Calculated properties

FePdNi in #63 | DFT-r2SCAN (remark: doubtful: it includes the strain energy of another functional's geometry) | ΔH<sub>f</sub> -0.07 eV atom⁻¹
Cu<sub>2</sub>TiSeTe<sub>2</sub> in #36, -1.5% uniaxial deformation along [010], cell otherwise fixed | BEEF-vdW (remark: doubtful: the cells may be in different spin or electronic states, so their differences needn't come from the stated change) | strain energy 2.637 meV/atom | uniaxial normal stress (compression negative) -0.669 GPa